DFT results

Cu1 Ta1(110) (No. 129), 7.9 Å thick | HSE03 (remark: doubtful: it includes the strain energy of another functional's geometry) | surface energy: 2.19 J/m²
Ba1 Ru1 Y3(10-10) (No. 194), 13.4 Å thick | DFT (PBEsol) | surface energy: 0.62 J/m²
Ca2 H6 Ru1(111) (No. 225), 12.3 Å thick | MACE-MPA-0 (machine-learned potential) | surface energy: 0.58 J/m²
Hg1 I2 Pb2 S2(010) (No. 12), 11.1 Å thick | hybrid DFT (HSE06) | surface energy: 0.18 J/m²
Cd2 P2 Ra1(11-20) (No. 164), 4.4 Å thick | r2SCAN+SOC (remark: doubtful: it includes the strain energy of another functional's geometry) | surface energy: 0.59 J/m²
Ge3 Mn2 Pd1 Sc3(010) (No. 38), 22.5 Å thick | hybrid DFT (HSE06) (remark: not the ground state; doubtful: it includes the strain energy of another functional's geometry) | surface energy: 1.68 J/m²
B1 Bi2 Pd6(111) (No. 225), 9.6 Å thick | vdW-DF2 (remark: doubtful: it includes the strain energy of another functional's geometry) | surface energy: 0.47 J/m²
Mn5 Nb6 Ru1(001) (No. 71), 19.4 Å thick | DFT (r2SCAN) | surface energy: 2.86 J/m²
Pt2 Rh1 Ru5(11-20) (No. 156), 6.8 Å thick | DFT (PBEsol) | surface energy: 3.25 J/m²
Al1 P1 S1 Zn1(11-20) (No. 160), 9.6 Å thick | PET-MAD-S 1.6+D3(BJ) (machine-learned potential) | surface energy: 0.94 J/m²
Ag1 Al4 Ge2 Y1(11-20) (No. 166), 4.2 Å thick | MACE-MPA-0 (machine-learned potential) | surface energy: 0.85 J/m²
Fe1 Ni4 Pd1(110) (No. 12), 12.8 Å thick | hybrid DFT (HSE06) (remark: doubtful: it includes the strain energy of another functional's geometry) | surface energy: 1.72 J/m²
Hf1 In4 Pd5(110) (No. 123), 4.7 Å thick | hybrid DFT (HSE06) (remark: doubtful: it includes the strain energy of another functional's geometry) | surface energy: 0.99 J/m²
Au1 Li2 Sn2(001) (No. 141), 9.8 Å thick | hybrid DFT (HSE06) (remark: doubtful: it includes the strain energy of another functional's geometry) | surface energy: 1.04 J/m²
BiAsS3 (Pnma), (001) surface, 19.5 Å film | hybrid DFT (HSE06) | surface energy: 0.11 J/m²
Cd1 H1 K2 Sb1(100) (No. 11), 21.2 Å thick | DFT (PBEsol) | surface energy: 0.16 J/m²
Te1 Zr3(110) (No. 123), 5.2 Å thick | DFT (r2SCAN) | surface energy: 1.23 J/m²
LaGa3 (C2/m), (100) surface, 10.9 Å film | PET-OMat-S (machine-learned potential) | surface energy: 0.73 J/m²
CsPdTe (C2/m), (010) surface, 9.1 Å film | DFT (PBEsol) | surface energy: 0.62 J/m²
Co2AlGe2 (P-3m1), (0001) surface, 14.1 Å film | DFT (LDA) (remark: doubtful: it includes the strain energy of another functional's geometry) | surface energy: 1.34 J/m²
Ta1 W6(10-10) (No. 148), 3.4 Å thick | DFT (r2SCAN) | surface energy: 3.59 J/m²
Al2 Ca1 Zn4(101) (No. 139), 8.2 Å thick | r2SCAN+D3(BJ)-ATM | surface energy: 1.05 J/m²
TaW2Mo4 (I4mm), (110) surface, 8.9 Å film | PET-MAD-S 1.6 (machine-learned potential) | surface energy: 3.11 J/m²
Al2 In1 Ir2 Ni1 Ti3(010) (No. 38), 12.5 Å thick | SevenNet-l3i5 (machine-learned potential) | surface energy: 2.08 J/m²